Simulation summary

We ran r²SCAN+rVV10 on P63/mmc Ru(0001) on P3221 SiO2(01-11), fit 3 and found that its shortest distance across is 2.12 Å and its interface dipole is 0.206 eV. When ZnGa2GeP4 in I-42m is calculated with r2SCAN, the formation energy is -0.41 eV/atom.